{"formula": "La16RuO16Se3S8", "sg": "Cm", "case": "(10-1) surface", "xc": "r2SCAN meta-GGA", "remark": "may be polar", "surface energy [J/m2]": 0.7}
{"formula": "CaCuZnGe2", "sg": "I-4m2", "case": "(102) surface", "xc": "r2SCAN meta-GGA", "surface energy [J/m2]": 0.9}
{"formula": "GdNi₃ (011̄5) surface", "sg": "R3̄m", "xc": "r2SCAN meta-GGA", "remark": "perhaps lowered by a distortion", "surface energy [J/m2]": 1.7}
{"formula": "Ta₄BeB₃ (001) surface", "sg": "Pmm2", "xc": "r2SCAN meta-GGA", "surface energy [J/m2]": 3.3}
{"formula": "Y₅Au₂Si₂ (401) surface", "sg": "Cmce", "xc": "r2SCAN meta-GGA", "surface energy [J/m2]": 1.2}
{"formula": "Ta₄W₅ (211) surface", "sg": "I4/mmm", "xc": "r2SCAN meta-GGA", "surface energy [J/m2]": 3.4}
{"formula": "Rb₂TaNiSe₄ (100) surface", "sg": "C2/c", "xc": "r²SCAN+rVV10", "surface energy [J/m2]": 0.2}
{"formula": "Sr₇ZrSi₆O₂₁ (32̄1̄2) surface", "sg": "R3̄", "xc": "r2SCAN meta-GGA", "remark": "may be polar", "surface energy [J/m2]": 1.6}
{"formula": "Ta₂V₃Si (101̄3) surface", "sg": "P6₃/mmc", "xc": "DFT (PBEsol)", "surface energy [J/m2]": 3.0}
{"formula": "NbV₅C₃ (001) surface", "sg": "C2/m", "xc": "r²SCAN+rVV10", "surface energy [J/m2]": 3.0}
{"formula": "CoIn₁₆Si₁₅O₄₈ (010) surface", "sg": "P312", "xc": "r2SCAN meta-GGA", "surface energy [J/m2]": 1.0}
{"formula": "Nb3Mo", "sg": "Pm-3n", "case": "(210) surface", "xc": "r2SCAN meta-GGA", "surface energy [J/m2]": 2.4}
{"formula": "CaHf3N4", "sg": "P63/mmc", "case": "(10-10) surface", "xc": "r2SCAN meta-GGA", "surface energy [J/m2]": 2.0}
{"formula": "(XeF2)(IF5)", "sg": "I4/m", "case": "(114) surface", "xc": "r²SCAN+rVV10", "surface energy [J/m2]": 0.2}
{"formula": "TiOsSi", "sg": "Ima2", "case": "(101) surface", "xc": "r2SCAN meta-GGA", "surface energy [J/m2]": 2.3}
{"formula": "Hf₄NiGa (210) surface", "sg": "P4/mcc", "case": "nonmagnetic calculation", "xc": "DFT (PBEsol)", "surface energy [J/m2]": 2.1}